| compound | symmetry | functional | rigidity modulus [GPa] | E-modulus [GPa] |
|---|---|---|---|---|
| Mo16YO44 | R-3 | DFT-r2SCAN | 32 | 75 |
| A15 SnMo3 | - | r²SCAN+rVV10 | 115 | 297 |
| BaLiGe2 | Pnma | r²SCAN+rVV10 | 28 | 68 |
| V8N | P4_2/mnm | r²SCAN+rVV10 | 69 | 188 |
| MnY2S4 | Cmc2_1 | r²SCAN+rVV10 | 37 | 96 |
| Tc3Co | P63/mmc | DFT-r2SCAN | 158 | 403 |
| Sn3Tl3Gd2 | Pmmm | DFT-r2SCAN | 17 | 47 |
| Ga4Co3 | R-3m | DFT-r2SCAN | 76 | 194 |
| Sn2ZrO6 | P4_2/mnm | DFT-r2SCAN | 97 | 252 |
| Ag2GaAlTe4 | I-4 | DFT-r2SCAN | 18 | 47 |
| rubidium hexafluoroarsenate | R-3 | r²SCAN+rVV10 | 12 | 31 |
| ZrScC2 | R-3m | DFT-r2SCAN | 121 | 299 |
| SnIn2ZnO6 | Ibca | r²SCAN+rVV10 | 66 | 175 |
| GaSc2S | Cmcm | DFT-r2SCAN | 60 | 149 |
| ZnV2O4 | Fd-3m | DFT-r2SCAN | 72 | 191 |
| MgCo6P4 | P-6m2 | DFT-r2SCAN | 101 | 262 |
| ZnPd4 | R-3m | r²SCAN+rVV10 | 62 | 167 |
| ZrMoAl6 | P4/mmm | r²SCAN+rVV10 | 100 | 239 |
| Ti2PdN | P63/mmc | DFT-r2SCAN | 75 | 199 |
| W17HfSe36 | P-6m2 | r²SCAN+rVV10 | 36 | 88 |
| MoWO4 | Cmmm | r²SCAN+U | 100 | 261 |
| Fe4Ni | R-3m | r²SCAN+rVV10 | 87 | 226 |
| SnLiTe2 | C2/c | r²SCAN+rVV10 | 21 | 53 |
| lithium monoboride | P6_3/mmc | DFT-r2SCAN | 38 | 98 |
| SnBeAsP | Cc | DFT-r2SCAN | 51 | 124 |
| Pt3Hf2 | I4/mmm | r²SCAN+rVV10 | 72 | 194 |
| AlBeTa4 | P4/mcc | DFT-r2SCAN | 121 | 300 |
| Sn4In2NiLu2 | Cmmm | DFT-PBEsol | 40 | 102 |
| BaCd2Cl6 | P-31m | r²SCAN+rVV10 | 9 | 26 |
| perovskite VMnO3 | Pnma | r²SCAN+U | 97 | 250 |
| Sn6Mn6Er | P6/mmm | DFT-r2SCAN | 50 | 119 |
| Pb9TiO11 | P4 | r²SCAN+rVV10 | 20 | 49 |